| Formula | Symmetry | System | Theory | Remark | Result |
|---|---|---|---|---|---|
| CuSrSbOSe2 | P21/m, no. 11 | magnesium substitutional on copper (MgCu) | HSE06 | - | transition level above valence band (+1/-1) 1.45 eV; transition level below conduction band (+1/-1) 0.41 eV |
| Al3Fe4Mo | P4/mmm, no. 123 | one aluminum and one molybdenum atom with their lattice sites swapped, charge: 0 | r2SCAN | - | energy to exchange two nearby atoms 0.35 eV |
| Ga5As3Se3 | Pmm2, no. 25 | magnesium substitutional on gallium (MgGa), Wyckoff position 2g (0, 0.34, 0.01), chemical potential limit giving the lowest defect formation energy | r2SCAN+rVV10 with HSE06 band edges | further charges may be stable | formation energy with Fermi level in mid gap 0.68 eV |
| CuAu-ordered AlGaAs2 | P-4m2, no. 115 | carbon substitutional on arsenic (CAs) | HSE06 | - | transition level above valence band (0/-1) 0.04 eV; transition level below conduction band (0/-1) 1.80 eV |
| CuSnF6 | P-1 | (10-1) surface, ending in half a plane of F over 2 F and CuSn | r2SCAN | - | surface energy 0.34 J/m² |
| LaBN2 | P-1 | (010) surface, ending in N over N and La2B2N | r2SCAN | - | surface energy 1.44 J/m² |
| antifluorite Rb2Se | - | (331) surface plane, terminated by Rb over Se | r2SCAN+rVV10 | - | surface energy 0.27 J/m² |
| Al0.745Ga0.255As | F-43m, no. 216 | substitutionally disordered alloy | r2SCAN | - | volume 22.9 Å³ per atom |
| C22H34Cu2I2O4S4 | C2/m, no. 12 | missing hydrogen atom (VH) | HSE06 | - | transition level above valence band (+1/0) 0.18 eV; transition level below conduction band (+1/0) 3.41 eV; transition level above valence band (0/-1) 3.35 eV; transition level below conduction band (0/-1) 0.24 eV |
| RhTbO3 | Pnma, no. 62 | (001) surface plane, terminated by 2 O over O | r2SCAN | - | outer atoms move out from slab middle (O) -0.14 Å |
| CaGeO3 perovskite | Pnma | Li on Ca's site, in the growth that favours it most | r2SCAN with HSE06 band edges | - | formation energy with Fermi level at valence band top (charge +1) 1.98 eV; formation energy with Fermi level at valence band top (charge 0) 2.21 eV; formation energy with Fermi level at valence band top (charge -1) 3.12 eV |
| Nb0.733Zr0.267C | Fm-3m | random alloy | r2SCAN | - | mean nearest neighbour distances (Nb–C) 2.26 Å; mean nearest neighbour distances (Zr–C) 2.30 Å |